Calculated properties

| formula | case | method | remark | result |
|---|---|---|---|---|
| (2×2)-O/Ru(0001) with 1/4 ML of O at hcp sites | reaction Hf(NMe2)4 → Hf(NMe2)3* + NMe2* (Hf(NMe2)4 = tetrakis(dimethylamido)hafnium), 1.01 nm² supercell, gas pressure 10 Pa | transition-state theory on optB88-vdW//r²SCAN+rVV10 | r2SCAN+rVV10 missed its lab check on sticking probabilities; an approximate top, which may be no true saddle; crowded by its periodic images; the saddle may be that of another motion | log10 k$_{fwd}$ (k$_{fwd}$ in s⁻¹, adsorbed reactant) at 250 °C 11.0 |
| TiN (100), bare | reaction [C4H9S]* + ZnEt2 → Et* + [C4H9S]ZnEt (ZnEt2 = diethylzinc) at a full inhibitor layer of butanethiol (bound by BuSH → C4H9S* + ½ H2; 5.6 per nm²), 1.78 nm² supercell | r²SCAN+rVV10 | not checked against measurements; in the adsorbed product the ligand only bridges to the surface; the reference layer relaxed to a lower form | energy change of reaction from isolated reactants to adsorbed products 1.10 eV |
| amorphous HfO$_2$ with 6.7 OH/nm² | reaction C4H11O3Si* + H2O → Si(nBu)(OH)3 + OH* at a full inhibitor layer of butyltrihydroxysilane (bound by Si(nBu)(OH)3 + OH* → SiC4H11O3* + H2O; 4.2 per nm²), 1.19 nm² supercell, gas pressure 10 Pa | transition-state theory on HSE06-D3(BJ)//r²SCAN+rVV10 | r2SCAN+rVV10 missed its lab check on layers' densities and losses; one patch of a glass that a learned potential made; the reference surface relaxed to a lower form | Arrhenius activation energy for desorption of the gaseous product at 250 °C 1.21 eV; log10(k$_{des}$/s⁻¹) of the gaseous product at 250 °C 9.5 |
| pristine W(110) | MoF6 adsorbed on a full inhibitor layer of (dimethylamino)trimethylsilane (bound by SiMe3(NMe2) → SiC5H14N* + ½ H2; 2.0 per nm²), 1.48 nm² supercell | transition-state theory on r²SCAN+rVV10 | not checked against measurements; with estimated vibrations | Arrhenius activation energy of molecular desorption at 400 °C 2.51 eV; log10 of the attempt frequency for molecular desorption in s⁻¹ at 400 °C 16.6; log10(k$_{des}$/s⁻¹) for molecular desorption at 250 °C -7.6; log10(k$_{des}$/s⁻¹) for molecular desorption at 400 °C -2.2; log10(k$_{des}$/s⁻¹) for molecular desorption at 550 °C 1.2 |
| amorphous SiO$_2$ with 4.1 OH/nm² | reaction O-[C3H9Si]* + Si(NCO)4 → O-Si(NCO)3* + [C3H9Si]NCO at a full inhibitor layer of (dimethylamino)trimethylsilane (bound by SiMe3(NMe2) + H* → SiC3H9* + C2H7N; 2.8 per nm²), 1.45 nm² supercell | r²SCAN+rVV10 | an unconfirmed saddle; one patch of a glass that a learned potential made; the slab has a lower form | Bader charge on the reacting O atom in the transition state -1.67 e; Bader charge on the reacting N atom in the transition state -1.75 e |